Simulation summary

With r²SCAN, we obtain for the Ca-Ag-Sn compound Ca8Ag2Sn (C2/m) an unscreened plasma energy of the conduction electrons of 2.30 eV, a minimum Drude plasma frequency over polarization directions of 1.97 eV, a lowest volume plasmon energy Ep of 10.20 eV, a plasmonic FOM (−Re ε/Im ε) at 633 nm of 0.73, an opaque-surface solar absorptance α_sol of 38 % and a visible light transmittance of a 10 nm film of 43 %.
Calculations on hafnium copper germanide (HfCuGe2) (P4/nmm) with r²SCAN yield an unscreened plasma energy of the conduction electrons of 4.88 eV, a minimum Drude plasma frequency over polarization directions of 3.79 eV, a lowest volume plasmon energy Ep of 18.38 eV, an opaque-surface solar absorptance α_sol of 41 %, a visible light transmittance of a 10 nm film of 20 % and a bandwidth of hyperbolic dispersion of 0.00 eV.
With r²SCAN, we obtain for calcium iridium germanide (Ca3Ir2Ge4) (C2/m) an unscreened plasma energy of the conduction electrons of 3.01 eV, a minimum Drude plasma frequency over polarization directions of 2.40 eV, a lowest volume plasmon energy Ep of 15.27 eV, an opaque-surface solar absorptance α_sol of 51 %, a visible light transmittance of a 10 nm film of 31 % and a bandwidth of hyperbolic dispersion of 0.00 eV.
With r²SCAN, we obtain for the Zr-Zn-Ga compound Zr2Zn16Ga (R3m) an unscreened plasma energy of the conduction electrons of 3.89 eV, a minimum Drude plasma frequency over polarization directions of 3.76 eV, a lowest volume plasmon energy Ep of 13.49 eV, an opaque-surface solar absorptance α_sol of 41 %, a visible light transmittance of a 10 nm film of 16 % and a bandwidth of hyperbolic dispersion of 0.00 eV.
Calculations on ordered MgHf0.5Zr4.5 (P4/mmm) with r²SCAN yield an unscreened plasma energy of the conduction electrons of 2.73 eV, a minimum Drude plasma frequency over polarization directions of 2.19 eV, a lowest volume plasmon energy Ep of 15.93 eV, a plasmonic FOM (−Re ε/Im ε) at 633 nm of 0.29, an opaque-surface solar absorptance α_sol of 36 % and a visible light transmittance of a 10 nm film of 23 %.
With r²SCAN, we obtain for the Zr-Ni-Zn compound Zr2NiZn16 (R3m) an unscreened plasma energy of the conduction electrons of 3.70 eV, a lowest volume plasmon energy Ep of 13.49 eV, an opaque-surface solar absorptance α_sol of 42 %, a visible light transmittance of a 10 nm film of 23 %, a bandwidth of hyperbolic dispersion of 0.00 eV and an avg. Im ε_inter for λ from 800 to 2500 nm of 41.
With r²SCAN, we obtain for yttrium copper silicide (Y3Cu2Si3) (Cmcm) an unscreened plasma energy of the conduction electrons of 2.42 eV, a minimum Drude plasma frequency over polarization directions of 1.86 eV, a lowest volume plasmon energy Ep of 15.02 eV, an opaque-surface solar absorptance α_sol of 50 %, a visible light transmittance of a 10 nm film of 32 % and a bandwidth of hyperbolic dispersion of 0.00 eV.
Calculations on barium gold gallium antimonide (Ba2Au4Ga3Sb) (P-4m2) with r²SCAN yield an unscreened plasma energy of the conduction electrons of 3.72 eV, a minimum Drude plasma frequency over polarization directions of 2.28 eV, a lowest volume plasmon energy Ep of 11.05 eV, a plasmonic FOM (−Re ε/Im ε) at 633 nm of 0.35, an opaque-surface solar absorptance α_sol of 38 % and a visible light transmittance of a 10 nm film of 25 %.
Calculations on the Sr-Mg-Ag compound SrMg9Ag2 (I4_1/amd) with r²SCAN yield an unscreened plasma energy of the conduction electrons of 3.79 eV, a minimum Drude plasma frequency over polarization directions of 2.90 eV, a lowest volume plasmon energy Ep of 9.70 eV, a plasmonic FOM (−Re ε/Im ε) at 633 nm of 1.2, an opaque-surface solar absorptance α_sol of 22 % and a visible light transmittance of a 10 nm film of 26 %.
With r²SCAN, we obtain for Sr6Au5Bi (Cmmm) an unscreened plasma energy of the conduction electrons of 3.28 eV, a minimum Drude plasma frequency over polarization directions of 2.81 eV, a lowest volume plasmon energy Ep of 9.71 eV, a plasmonic FOM (−Re ε/Im ε) at 633 nm of 0.49, an opaque-surface solar absorptance α_sol of 46 % and a visible light transmittance of a 10 nm film of 43 %.
Calculations on the Sc-Zr-Pd-Zn compound ScZrPd2Zn2 (P-3m1) with r²SCAN yield an unscreened plasma energy of the conduction electrons of 4.34 eV, a minimum Drude plasma frequency over polarization directions of 4.20 eV, a lowest volume plasmon energy Ep of 12.25 eV, a plasmonic FOM (−Re ε/Im ε) at 633 nm of 0.22, an opaque-surface solar absorptance α_sol of 37 % and a visible light transmittance of a 10 nm film of 26 %.
Calculations on Zr3Fe2Co (P4/mmm) with r²SCAN yield an unscreened plasma energy of the conduction electrons of 4.93 eV, a minimum Drude plasma frequency over polarization directions of 4.68 eV, a lowest volume plasmon energy Ep of 17.60 eV, an opaque-surface solar absorptance α_sol of 45 %, a visible light transmittance of a 10 nm film of 21 % and a bandwidth of hyperbolic dispersion of 0.00 eV.
With r²SCAN, we obtain for the Ni-Zn-Ga compound Ni3Zn2Ga (P4/mmm) an unscreened plasma energy of the conduction electrons of 6.05 eV, a minimum Drude plasma frequency over polarization directions of 5.27 eV, a lowest volume plasmon energy Ep of 15.21 eV, a plasmonic FOM (−Re ε/Im ε) at 633 nm of 0.58, an opaque-surface solar absorptance α_sol of 38 % and a visible light transmittance of a 10 nm film of 39 %.
With r²SCAN, we obtain for the Zr-Co compound Zr2Co (Immm) an unscreened plasma energy of the conduction electrons of 3.73 eV, a minimum Drude plasma frequency over polarization directions of 2.36 eV, a lowest volume plasmon energy Ep of 16.18 eV, an opaque-surface solar absorptance α_sol of 41 %, a visible light transmittance of a 10 nm film of 18 % and a bandwidth of hyperbolic dispersion of 0.00 eV.
With r²SCAN, we obtain for strontium copper tin germanide (Sr2Cu3SnGe4) (P-4m2) an unscreened plasma energy of the conduction electrons of 4.24 eV, a minimum Drude plasma frequency over polarization directions of 1.81 eV, a lowest volume plasmon energy Ep of 13.74 eV, an opaque-surface solar absorptance α_sol of 43 %, a visible light transmittance of a 10 nm film of 25 % and a bandwidth of hyperbolic dispersion of 0.00 eV.
Calculations on calcium platinum aluminum germanide (Ca2Pt4Al3Ge) (P-4m2) with r²SCAN yield an unscreened plasma energy of the conduction electrons of 4.47 eV, a minimum Drude plasma frequency over polarization directions of 3.09 eV, a lowest volume plasmon energy Ep of 13.72 eV, a plasmonic FOM (−Re ε/Im ε) at 633 nm of 0.54, an opaque-surface solar absorptance α_sol of 32 % and a visible light transmittance of a 10 nm film of 29 %.
With r²SCAN, we obtain for ordered Nb3W0.5Mo0.5 (Amm2) an unscreened plasma energy of the conduction electrons of 7.38 eV, a minimum Drude plasma frequency over polarization directions of 6.92 eV, a lowest volume plasmon energy Ep of 11.32 eV, a plasmonic FOM (−Re ε/Im ε) at 633 nm of 0.14, an opaque-surface solar absorptance α_sol of 31 % and a visible light transmittance of a 10 nm film of 19 %.
Calculations on potassium manganese telluride (KMnTe2) (I-4m2) with r²SCAN+rVV10 yield an unscreened plasma energy of the conduction electrons of 2.49 eV, a minimum Drude plasma frequency over polarization directions of 1.80 eV, a lowest volume plasmon energy Ep of 1.51 eV, an energy width of the transparent range above the plasmon of 0.87 eV, an opaque-surface solar absorptance α_sol of 68 % and a visible light transmittance of a 10 nm film of 91 %.
Calculations on the Y-Ni-Cu compound Y2Ni3Cu4 (Fmmm) with r²SCAN yield an unscreened plasma energy of the conduction electrons of 3.51 eV, a minimum Drude plasma frequency over polarization directions of 3.05 eV, a lowest volume plasmon energy Ep of 11.19 eV, a plasmonic FOM (−Re ε/Im ε) at 633 nm of 0.40, an opaque-surface solar absorptance α_sol of 38 % and a visible light transmittance of a 10 nm film of 31 %.
Calculations on the Cu-Zn-Al compound Cu9ZnAl2 (P4/mmm) with r²SCAN yield an unscreened plasma energy of the conduction electrons of 8.39 eV, a minimum Drude plasma frequency over polarization directions of 8.19 eV, a lowest volume plasmon energy Ep of 13.05 eV, a plasmonic FOM (−Re ε/Im ε) at 633 nm of 4.4, an opaque-surface solar absorptance α_sol of 20 % and a visible light transmittance of a 10 nm film of 55 %.
With r²SCAN, we obtain for hafnium gallium germanide (Hf2GaGe) (P2_1/m) an unscreened plasma energy of the conduction electrons of 4.03 eV, a minimum Drude plasma frequency over polarization directions of 3.07 eV, a lowest volume plasmon energy Ep of 17.45 eV, an opaque-surface solar absorptance α_sol of 49 %, a visible light transmittance of a 10 nm film of 25 % and a bandwidth of hyperbolic dispersion of 0.00 eV.
With r²SCAN, we obtain for zirconium palladium antimonide (ZrPd4Sb) (Cmmm) an unscreened plasma energy of the conduction electrons of 4.43 eV, a minimum Drude plasma frequency over polarization directions of 3.93 eV, a lowest volume plasmon energy Ep of 12.17 eV, an opaque-surface solar absorptance α_sol of 49 %, a visible light transmittance of a 10 nm film of 22 % and a bandwidth of hyperbolic dispersion of 0.00 eV.
With r²SCAN, we obtain for Mg2Hf3Ag2 (Cmmm) an unscreened plasma energy of the conduction electrons of 3.67 eV, a minimum Drude plasma frequency over polarization directions of 2.44 eV, a lowest volume plasmon energy Ep of 12.77 eV, a plasmonic FOM (−Re ε/Im ε) at 633 nm of 0.36, an opaque-surface solar absorptance α_sol of 34 % and a visible light transmittance of a 10 nm film of 18 %.
With r²SCAN, we obtain for the Gd-Co-Hg compound Gd2Co2Hg (Cmmm) an unscreened plasma energy of the conduction electrons of 4.08 eV, a minimum Drude plasma frequency over polarization directions of 3.59 eV, a lowest volume plasmon energy Ep of 12.92 eV, an opaque-surface solar absorptance α_sol of 43 %, a visible light transmittance of a 10 nm film of 27 % and a bandwidth of hyperbolic dispersion of 0.00 eV.